{"formula": "tetragonal Hg7STe6", "sg": "I-4m2, #119", "xc": "r²SCAN", "E_f [eV/atom]": -0.2}
{"formula": "orthorhombic Cd6SSe2Te3", "sg": "Pmm2, #25", "xc": "PET-OMAD-S (machine-learned potential)", "lowest Γ-point phonon frequency excluding acoustic modes (imaginary reported as negative) [cm^-1]": 26.01}
{"formula": "monoclinic MoMnSe4", "sg": "C2/m, #12", "xc": "rev-vdW-DF2", "⟨d⟩ from the Mo site to its 6 NNs [angstrom]": 2.543}
{"formula": "tetragonal TaTiSi", "sg": "P4/nmm, #129", "xc": "MACE-MPA-0 (machine-learned potential)", "E_f [eV/atom]": -0.5}
{"formula": "tetragonal Ti2WCr3", "sg": "P4/mmm, #123", "xc": "MACE-MPA-0 (machine-learned potential)", "Voigt–Reuss–Hill shear modulus [GPa]": 56.36, "Hill Young's modulus E_H [GPa]": 154.1, "elastic tensor component C11 [GPa]": 345.5, "elastic tensor component C12 [GPa]": 128.9, "elastic tensor component C13 [GPa]": 117.3, "elastic tensor component C33 [GPa]": 318.7}
{"formula": "monoclinic Fe2Pd5", "sg": "C2/c, #15", "case": "under uniaxial strain of -2.4% in the [010] direction", "xc": "PBEsol", "calculated energy band gap [eV]": 0.0}
{"formula": "tetragonal Na2SiMoN4", "sg": "I-4, #82", "case": "under biaxial strain of +4.5% in the (001) plane, other dimensions fixed", "xc": "vdW-DF-C09", "electron band mass [m₀]": 1.46}
{"formula": "monoclinic HfZrTi2O8", "sg": "Cm, #8", "xc": "PBEsol", "electron band mass [m₀]": 0.83}
{"formula": "kyanite (Al2SiO5)", "case": "under uniaxial strain of -0.8% in the [100] direction", "xc": "r2SCAN+D4", "electron band mass [m₀]": 0.42}
{"formula": "hexagonal W2InC", "sg": "P63/mmc, #194", "xc": "PET-OMat-S (machine-learned potential)", "lowest Γ-point phonon frequency excluding acoustic modes (imaginary reported as negative) [cm^-1]": 42.09}
{"formula": "C7H4Br2O", "sg": "P21/m", "xc": "r2SCAN+D3(BJ)", "calculated energy band gap [eV]": 2.0}
{"formula": "tetragonal CsBe4As3", "sg": "P4/mmm, #123", "case": "[001] axis strained by +3%, remaining dimensions unchanged", "xc": "PBEsol", "orientationally averaged effective hole mass (harmonic average) [m₀]": 0.250, "energy relative to the unstrained structure [meV/atom]": 3.680, "stress along the uniaxial loading direction (positive for tension) [GPa]": 2.124}
{"formula": "ScPt5As", "sg": "P4/mmm", "case": "on the lattice of YPt5As", "xc": "r²SCAN", "bulk modulus [GPa]": 159}
{"formula": "TiPt4S3Se7", "sg": "P3m1", "xc": "HSE06+D3(BJ)", "remark": "doubtful", "calculated minimum vertical band gap [eV]": 0.562}
{"formula": "cubic ZnSe (zinc selenide)", "sg": "I-43m, #217", "xc": "HSE06", "photon energy at which the absorption coefficient reaches 10 μm⁻¹ [eV]": 3.765, "R(589 nm) [%]": 16.53, "real refractive index (589 nm)": 2.370, "extinction coefficient at 589 nm": 0.000, "real refractive index (193 nm)": 2.776, "extinction coefficient at 193 nm": 1.708, "experiment": "ZnSe (F-43m): refractive index = 2.4 (mean value)"}
{"formula": "tetragonal BaAgPO4", "sg": "P-421m, #113", "xc": "vdW-DF-C09", "remark": "doubtful: it relaxed to a cell whose proportions differ from the given one's by over 8%", "electron band mass [m₀]": 0.50}
{"formula": "cristobalite-type germanium dioxide", "sg": "P41212, #92", "case": "under uniaxial strain of -2.4% in the [110] direction", "xc": "G0W0+BSE", "binding energy of the lowest Q = 0 exciton [eV]": 0.820, "index of refraction at 589 nm (excitons included)": 1.735, "experiment": "unstrained GeO2 (amorphous): refractive index = 1.6 (glass)"}
{"formula": "cubic Pb7SnTe8", "sg": "Fm-3m, #225", "xc": "SOGGA", "Voigt–Reuss–Hill shear modulus [GPa]": 28.43, "Hill Young's modulus E_H [GPa]": 70.94, "elastic tensor component C11 [GPa]": 134.8, "elastic tensor component C12 [GPa]": 2.88, "elastic tensor component C44 [GPa]": 14.87}
{"formula": "rhombohedral Al8PAs5Sb2", "sg": "R3m, #160", "case": "-0.5% biaxial strain parallel to (11-20)", "xc": "r²SCAN", "mean atomic volume [Å3/atom]": 24}
{"formula": "hexagonal La6CuAgAl6Si4", "sg": "P-62m, #189", "xc": "PET-MAD-S 1.6 (machine-learned potential)", "mean atomic volume [Å3/atom]": 23}
{"formula": "ζ-dimanganese nitride", "xc": "PBEsol", "magnetic moment [μB/atom]": 1.2}
{"formula": "triclinic CsAgAu2Se2", "sg": "P-1, #2", "xc": "HSE06", "mean atomic volume [Å3/atom]": 35}
{"formula": "orthorhombic LaZn2GeC", "sg": "Cmcm, #63", "case": "+1.6% biaxial strain parallel to (001)", "xc": "r²SCAN", "lattice parameter along the a axis [angstrom]": 4.013, "b [angstrom]": 12.36, "c [angstrom]": 7.202, "ρ [g/cm³]": 6.589, "average nearest-neighbor distance [angstrom]": 2.255, "shortest bond length from C to its first coordination sphere [angstrom]": 1.974}
{"formula": "AlGa", "sg": "R-3m", "case": "-0.5% biaxial strain in the (0001) plane", "xc": "r²SCAN", "remark": "doubtful: the k-mesh, or the interpolation on it, may be too coarse", "energy relative to the unstrained structure [meV/atom]": 0.393, "mean biaxial stress (tension positive) [GPa]": -0.733}
{"formula": "AlB3As4", "sg": "R3m", "case": "+3% uniaxial strain along [1-100]", "xc": "GFN1-xTB (tight binding)", "mean atomic volume [Å3/atom]": 15}
{"formula": "ScBiSe3", "sg": "P-1", "xc": "SevenNet-l3i5 (machine-learned potential)", "remark": "without LO-TO splitting", "top zone-centre optical mode [cm^-1]": 240}
{"formula": "monoclinic BiS2 (bismuth disulfide)", "sg": "C2/m, #12", "case": "under uniaxial strain of -0.8% in the [001] direction", "xc": "r2SCAN+D3(BJ)", "electron band mass [m₀]": 0.43}
{"formula": "tetragonal ZrSiC2", "sg": "P-4m2, #115", "xc": "PET-MAD-S 1.6 (machine-learned potential)", "elastic tensor component C44 [GPa]": 53.78, "polycrystalline Poisson's ratio ν (Hill average)": 0.344, "longitudinal acoustic velocity (polycrystalline average) [km/s]": 7.432, "S-wave velocity of the polycrystalline material [km/s]": 3.620, "θ_D from elastic constants [K]": 512.5}
{"formula": "tetragonal Ta4TiNbFe2", "sg": "P4/mmm, #123", "xc": "LDA", "magnetic moment [μB/atom]": 0.1}
{"formula": "monoclinic H2TeNF5", "sg": "P21, #4", "case": "pressurized to 1.5 GPa", "xc": "DD-r2SCANH", "calculated minimum vertical band gap [eV]": 6.855}
{"formula": "GaAlNBi", "sg": "Pmn21", "xc": "rev-vdW-DF2", "E_f [eV/atom]": -0.2}
{"formula": "orthorhombic tridymite (silica)", "sg": "C2221, #20", "case": "[001], [100] shear strain component = +1.8%", "xc": "HSE06", "calculated energy band gap [eV]": 7.4, "experiment": "unstrained SiO2 (quartz, P3121): band gap = 9.0 eV (approximate)"}